We ran DFT-HSE06 on HRbS (Cmcm) and found that its crystal density is 2.450 g/cc, its mean nearest-neighbour distance is 2.005 angstrom, its a-axis lattice constant is 4.981 angstrom, its lattice parameter b is 7.362 angstrom, its cell parameter along the c axis is 8.763 angstrom and its avg. NN distance at the Rb site (12 neighbors) is 3.511 angstrom.

We ran GLLB-SC on Al₃As₂GaP₂ (Amm2) (at 4 GPa) and found that its computed minimum direct band gap is 2.319 eV.

We ran DFT-PBEsol on CuZn2AlTe4 (I-42m) and found that its θD from elastic constants is 233.8 K.

When K2CaPbO4 (P2/m) is calculated with DFT-PBEsol, the cell volume per atom is 15.6 A^3/atom.

We ran revTPSS on the Ta-Pd compound Ta₂Pd (I4/mmm) and found that its computed band gap Eg is 0.00 eV.

We ran evGW0@r2SCAN on MgAg2SnSe4 (I-4) and found that its computed minimum direct band gap is 1.291 eV.

We ran DFT-r2SCAN on Cu₂HgIn₂SSe₄ (Cm) and found that its crystal density is 6.071 g/cc, its mean nearest-neighbour distance is 2.433 angstrom, its a-axis lattice constant is 21.52 angstrom, its lattice parameter b is 4.115 angstrom, its cell parameter along the c axis is 5.805 angstrom and its cell angle beta (conventional cell) is 105.5 °.

We ran DFT-r2SCAN on the Nb-W-Pt compound NbWPt₂ (Pmmm) and found that its λep is 0.685 and its average distance an electron travels between collisions at 300 K is 5.349 nm.